Computed values

Compound; Symmetry; Case; Theory; Remark; Result; experiment
AlO3Y (11-20) surface; R-3c, No. 167; 10.5 Å thin film; WC; doubtful: it includes the strain energy of another functional's geometry; surface formation energy 1.58 J m-2; -
MoNaO2 (11-20) surface; R-3m, No. 166; 5.6 Å thin film; LDA; -; VBM depth below vacuum 2.49 eV; -
Sb2SeTe2; -; As_Se (6-fold site) in a sheet, 1 out of 4; LDA; -; "unit-cell parameter a 4.110 angstrom; cell parameter along the b axis 7.122 angstrom; out-of-plane distance between the outermost atoms 7.211 angstrom; average distance from the dopant site to its 6 nearest neighbors 2.929 angstrom; ΔA_atom/A_atom -0.821 %"; -
CdCl6Hf; R3, No. 146; -; MACE-MPA-0+D3(BJ) (machine-learned potential); -; mean atomic volume 27.0 A^3/atom; -
WC; Immm; Ge substituting for C, under -1.5% of biaxial strain in the (110) plane, 1 in 16; r2SCAN; -; mean density of states in a window of roughly ±0.4 eV centred on EF 0.453 states/eV per atom; -
AlO3Sc; R3c, No. 161; Sn_Al, 1 out of 8; LDA; -; "total spin magnetic moment of the cell 0.999 μ_B; maximum atom-resolved spin moment 0.260 μ_B"; -
ordered Mg0.5Zn0.5O; R3m, No. 160; O_i^{×}, calculated in a cell of 28 atoms; PBE; -; "computed widest band gap in the vicinity of the Fermi level 2.041 eV; computed occupied-unoccupied gap 2.041 eV"; Mg0.5Zn0.5O (alloy): band gap 4.5 eV (film, metastable solid solution)
In2NP; P3m1, No. 156; -; r2SCAN; -; mean density of states in a window of roughly ±0.4 eV centred on EF 0.100 states/eV per atom; -
FeB-type SiTi (010) surface; Pnma, No. 62; 5.4 Å thin film; PBE; -; WF 4.04 eV; -
ordered InP0.5Sb0.5 (11-20) surface; P3m1, No. 156; 4.4 Å thin film; PBEsol; -; "avg. NN distance rNN 2.562 angstrom; extent of the slab's atomic coordinates along the surface normal 3.172 angstrom; minimum atomic pair distance r_min 2.487 angstrom"; -
Sn4S7Se; Cm; sheet, 1 layer; HSE06@PBE; doubtful; electron affinity χ 5.00 eV; -
Zn4SSeTe2; P3m1; -; HSE06@PBE; -; computed minimum direct energy gap 1.311 eV; -
HfGeO4; Cmmm; neutral O vacancy (next to 1 Ge and 2 Hf), 24-atom cell; HSE06@PBE; -; "computed widest band gap in the vicinity of the Fermi level 2.971 eV; computed occupied-unoccupied gap 2.971 eV"; -
AsGaInN; -; thin film exposing the (11-20) face, ~7 Å thick, indexed on the ordered crystal's axes, outermost As replaced by P; PBE; -; electron affinity χ 4.49 eV; -
MgS4SiZn; Imma, No. 74; -; MACE-MPA-0 (machine-learned potential); -; ΔHf -0.71 eV atom⁻¹; -
ordered Ba0.5Sr0.5CrO3; Fm-3m, No. 225; Ta_Cr, 1 out of 8; PBEsol; -; "unit-cell parameter a 7.748 angstrom; average distance from the dopant site to its 6 nearest neighbors 1.967 angstrom; volumetric strain based on volume per atom 2.680 %"; -
B2 CoFe (110) surface; Pm-3m, No. 221; 6.0 Å thin film; PBEsol; -; magnetic moment 2.25 μB/atom; -
ordered Mg0.2Zn0.8S (100) surface; I-4, No. 82; 12.8 Å thin film; r2SCAN+rVV10; -; electron affinity χ 4.20 eV; -
Cu; -; thin film exposing the (001) face, ~7 Å thick, outermost Cu replaced by Co; r2SCAN; -; magnetic moment 0.95 μB/atom; -
ordered Na0.25Li0.75NbO3; C2, No. 5; -; SCAN; doubtful: it includes the strain energy of another functional's geometry; ΔHf -2.68 eV atom⁻¹; -
NiPt (10-10) surface; R-3m, No. 166; 6.3 Å thin film; PBE; -; "avg. NN distance rNN 2.506 angstrom; extent of the slab's atomic coordinates along the surface normal 4.869 angstrom; minimum atomic pair distance r_min 2.438 angstrom"; -
Li2TaNbO6; R3; neutral O interstitial, 40-atom cell; PBEsol; -; maximum host-atom displacement Δr_max 0.721 angstrom; -
Ba2FeMnO6; P4/mmm, No. 123; F_O (next to 2 Mn), dopant: F, 8.33%; PBEsol; -; "unit-cell parameter a 3.924 angstrom; lattice constant c 7.782 angstrom; average distance from the dopant site to its 2 nearest neighbors 2.104 angstrom; volumetric strain based on volume per atom 2.037 %"; -
CGe3Si3Sn; Cm, No. 8; -; PBEsol; -; "unit-cell parameter a 12.56 angstrom; cell parameter along the b axis 3.841 angstrom; lattice constant c 6.626 angstrom; ρ_calc 4.565 g/cc; avg. NN distance rNN 2.186 angstrom; β (conventional cell) 99.76 °"; -
AsFe3GaMn3; P-4m2, No. 115; -; PBE; -; "mean density of states in a window of roughly ±0.4 eV centred on EF 0.692 states/eV per atom; degree of spin polarisation around EF -2.30 %; maximum atom-resolved spin moment 2.105 μ_B"; -
AgBiI4; Imma, No. 74; -; MS2; doubtful: it includes the strain energy of another functional's geometry; ΔHf -0.44 eV atom⁻¹; -
Ge3Si11; Cm, No. 8; -; HSE06; -; "computed widest band gap in the vicinity of the Fermi level 1.012 eV; computed occupied-unoccupied gap 1.012 eV"; -
Cu2N2Sr (110) surface; P2/m, No. 10; 12.5 Å thin film; MACE-MPA-0 (machine-learned potential); -; surface formation energy -0.06 J m-2; -
ordered W0.25Mo0.75C; Imm2, No. 44; -; r2SCAN+SOC; doubtful: it includes the strain energy of another functional's geometry; ΔHf -0.21 eV atom⁻¹; -
MgCd3O4; Pm-3m; -; PBEsol; -; mean atomic volume 12.4 A^3/atom; -
YScTaNbO8; P2; -; HSE06; -; computed band gap Eg 5.31 eV; -
LaNb2O8Y; C2, No. 5; -; PBE; -; mean atomic volume 13.5 A^3/atom; -